Simulation summary

We ran r2SCAN+rVV10 on a pristine Ga-O bond near the interface of non-crystalline SiO2 on β-Ga2O3(-201) (0.0 Å into the β-Ga2O3 from interface 1, total charge 0, reaction: Ga-O + NH3 → Ga-NH2 + H-O) (remark: one path at one site in one model; not checked against measurements) and found that its energy of the initial state relative to the neutral site alone and NH3 in the gas is 0.01 eV, its energy of the transition state relative to the neutral site alone and NH3 in the gas is 0.73 eV and its energy of the final state relative to the neutral site alone and NH3 in the gas is 0.36 eV.